Calculated properties

* RbInCl2F2 in P4/mmm: r2SCAN+rVV10 shifted to the HSE06 gap refractive index in the long-wavelength limit 1.59, ε∞ 2.53, refractive index at 589 nm 1.61, Δn (long-wavelength limit) 0.097, birefringence at 589 nm 0.107, reciprocal dispersive power 47
* B5KO9Sr in P2_1/c, monoclinic: r2SCAN average electron effective mass 0.63 m_0
* BCuLa2Pt6 in R-3m, rhombohedral: r2SCAN volume per atom 18.3 Å³/atom
* CoNiO6Pr2 in R-3, rhombohedral: HSE06 (remark: 4f levels left out) computed minimum direct energy gap 1.91 eV
* Na2Pb3USe6 in C2/m: r2SCAN+rVV10 density of states effective mass for electrons 11 m_0, effective density of states in the conduction band at 300 K 9.7e+20 per cm³, energy of the next same-spin conduction band above the lowest conduction band 0.01 eV, hole effective mass mh* 1.6 m_0, valence band DOS mass 1.2 m_0, Nv at 300 K 3.3e+19 per cm³
* Ba2H6LiNa in Fm-3m, cubic: r2SCAN average electron effective mass 0.44 m_0
* CaNa2O4Zr in P2/m, monoclinic: r2SCAN shifted to the HSE06 gap lowest photon energy with direct absorption coefficient α_dir ≥ 1 μm⁻¹ 5.89 eV, computed onset–gap separation (E_onset − E_gap) 0.79 eV, lowest photon energy with direct absorption coefficient α_dir ≥ 10 μm⁻¹ 6.20 eV, 589 nm absorption coefficient due to k-conserving transitions 0.00 per μm, photovoltaic efficiency limit of a 0.5 μm film from direct optical transitions 0.0 %
* AsLa2S in R-3m, rhombohedral: r2SCAN+rVV10 bulk elastic modulus 78 GPa